Crystal, System, Functional, Remark, Result
gaseous BiOF, name: fluorooxobismuth, B2GP-PLYP-D3(BJ)//ωB97X-D3(BJ), not checked against measurements, vertical ionization energy 10.58 eV; adiabatic ionization energy 10.12 eV; vertical electron affinity 1.43 eV; adiabatic electron affinity 1.70 eV; anion vertical detachment energy 1.70 eV
"SiOₓ glass (x = 1.5, simulated as Si44O66)", "reaction Si-O + HF → Si-F + H-O of one molecule with one Si-O bond, for a representative 1.63 Å Si–O bond, attacked Si coordinated by 3 O and 1 Si, leaving O by 2 Si, Si–O–Si angle 137°", rev-vdW-DF2 on r2SCAN+rVV10 geometries, not checked against measurements; the glass is a bond-switching model, energy of the molecule beside the bond before it reacts (relative to the free gas and the empty glass) -0.48 eV